{"compound": "ScSeBr", "space_group": "Pmmn", "method": "rev-vdW-DF2", "magnetization M [μB per atom]": 0.00}
{"compound": "InSnSe", "space_group": "R-3m", "method": "r2SCAN+rVV10", "magnetization M [μB per atom]": 0.00}
{"compound": "Mn5Rh2", "space_group": "C2/m", "method": "DFT (r2SCAN)", "magnetization M [μB per atom]": 0.00}
{"compound": "Be15CoS16", "space_group": "I-43m", "method": "DFT (r2SCAN)", "remark": "the magnetic order is undecided", "magnetization M [μB per atom]": 0.09}
{"compound": "Sr2Pt7AlAs3", "space_group": "I-4m2", "method": "DFT-PBEsol", "magnetization M [μB per atom]": 0.00}
{"compound": "BaGaBi2", "space_group": "I4/mmm", "method": "r2SCAN+rVV10", "magnetization M [μB per atom]": 0.00}
{"compound": "Ag2GaAlTe4", "space_group": "I-4", "method": "hybrid DFT (HSE06)", "magnetization M [μB per atom]": 0.00}
{"compound": "Y3Tl", "space_group": "P63/mmc", "method": "DFT (r2SCAN)", "magnetization M [μB per atom]": 0.47}